Simulation summary

Task: estimate the harmonic transition-state theory on r2SCAN+rVV10//rev-vdW-DF2 result for the decomposition of surface-bound CH3CH to surface-bound CH3C and hydrogen adatom on Rh(211) (remark: the same calculation in rev-vdW-DF2 missed its lab check on barriers; the slab's lower magnetic state isn't used).
Answer: log10 of the forward rate constant in s⁻¹ (200 °C) 12.0, log10 of the forward rate constant in s⁻¹ (300 °C) 12.1, log10 of the forward rate constant in s⁻¹ (400 °C) 12.2 and log10 of the backward rate constant in s⁻¹ (300 °C, per site at unit coverages) 5.3